Computed values

Formula, Space group, System, Functional, Remark, Result
VMn3Ge2C2, P3m1, -, PET-OMat-S (machine-learned potential), without LO-TO splitting, highest zone-center phonon 636 cm⁻¹
Ni₂AuSn₂, P3m1, -, DFT (LDA), without LO-TO splitting, highest zone-center phonon 243 cm⁻¹
ZnSnO₃ (zinc metastannate), C2/m, -, PET-OMat-S (machine-learned potential), -, volume 12.8 Å³ per atom
VCrB, Ima2, -, LAK, doubtful: it includes the strain energy of another functional's geometry, energy of mixing from Cr2B and V2B in the I4/mcm structure -14.47 meV/atom
MgLi₂SiTe₄, I-42m, -1% uniaxial strain along [100], DFT-r2SCAN, -, lowest optical phonon at the zone centre (negative if imaginary) 50.65 cm⁻¹; mean electronic relative permittivity 5.610; long-wavelength refractive index (mean over directions) 2.369
Nb₂BSb, P6₃/mmc, on the lattice of Nb2BAs, HISS, -, density of states within about 0.2 eV of the Fermi level 0.220 states/eV per atom
antiperovskite Ti₃AlC, -, +1.2% biaxial strain in the (001) plane, mBEEF, -, theoretical band gap 0.00 eV
M'-type gadolinium tantalate, -, -, DFT-HSE06, -, formation energy -3.35 eV per atom
Ga₂Al₂BAs₅, R3m, -, DFT-PBEsol, -, elastic constant C44 39.75 GPa; Poisson's ratio (Hill average) 0.260; Vickers hardness (empirical estimate) 6.648 GPa; longitudinal speed of sound in a polycrystal 5.435 km/s; transverse speed of sound in a polycrystal 3.096 km/s; elastic Debye temperature 371.8 K
Cd₃InGa₂Sb₃S₃, Cm, -, HISS+SOC, -, volume 27.7 Å³ per atom
Pb₅Hg₂S₆Se, Imm2, -, PET-OMat-S (machine-learned potential), without LO-TO splitting, highest zone-center phonon 234 cm⁻¹
ZrAgIn, F-43m, -, DFT-HSE06, -, lattice constant a 6.467 Å; density 7.709 g/cm³; mean distance to the nearest neighbour 2.800 Å; mean distance from Zr to its 4 nearest neighbours 2.800 Å
BeZn₃S₄, R3m, -, DFT-r2SCAN, -, volume 18.3 Å³ per atom
Nb₂TaMo, C2/m, -, SG4, -, density of states within about 0.2 eV of the Fermi level 1.124 states/eV per atom; mean Fermi velocity 5.382 10⁵ m/s
NbNiGe, P63mc, -, DFT-PBEsol, -, lowest optical phonon at the zone centre (negative if imaginary) 140.3 cm⁻¹; resistivity from phonons at 300 K (in the basal plane) 167.3 μΩ cm; resistivity from phonons at 300 K (along c) 24.27 μΩ cm; electron-phonon coupling constant λ 0.315; electrons' mean free path at 300 K 4.147 nm
AuIn, I41/amd, -, DFT-r2SCAN, without LO-TO splitting, highest zone-center phonon 136 cm⁻¹
ordered Sn₀.₂₅Si₀.₂₅Ge₀.₅, R3m, "+3% biaxial strain in the (0001) plane, other dimensions held", AM05, -, "density of states within about 0.2 eV of the Fermi level 0.060 states/eV per atom; energy relative to the unstrained cell 20.19 meV/atom; mean in-plane stress, positive in tension 3.952 GPa"
ordered In₀.₅Ga₀.₅Se₀.₅S₀.₂₅Te₀.₂₅, Cm, -, r2SCAN+D3(BJ), -, mean distance from Se to its 3 nearest neighbours 2.575 Å; mean distance from S to its 3 nearest neighbours 2.466 Å
AlBN₂, Cm, +1% biaxial strain in the (100) plane, DFT-HSE06, -, theoretical smallest direct gap 4.673 eV
ordered Cs₀.₅Rb₀.₅NaS, P4mm, -, PET-OMAD-S+D3(BJ) (machine-learned potential), -, lowest optical phonon at the zone centre (negative if imaginary) 63.82 cm⁻¹
Li₂YAlSeS₃, Pm, -, GW (G0W0@r2SCAN), -, theoretical smallest direct gap 3.176 eV
Zr₂PSeS, P2/m, -, DFT (LDA), -, volume 20.3 Å³ per atom
HfRuIrAl, F-43m, -, DFT-PBEsol, -, bulk modulus 230 GPa
IrN₂ (iridium pernitride), P2₁/c, -1.2% biaxial strain in the (010) plane, DFT-HSE06, -, volume 8.8 Å³ per atom